Computed values

AlAs cluster model Al(OH)2(H2O)-AsH2 in the intermediate state of its Al–As bond-breaking reaction with HCl in water, 3 further explicit waters, etchant at 1 mol/L, its parts already together, direct path with no adduct; at this point: with the bond whole and no new group other than water on the metal / B3LYP-D4/C-PCM / aluminum–arsenic separation along the bond to the leaving group 2.848 Å
the intermediate in the aqueous cleavage of the Al-As bond of Al(OH)2(H2O)-AsH2 (a cluster model of AlAs) by OH⁻, 3 further explicit waters, etchant at 1 mol/L, hydrolysis; at this point: with the bond broken and no new group other than water on the metal / B3LYP-D4/C-PCM / aluminum–arsenic separation along the bond to the leaving group 4.150 Å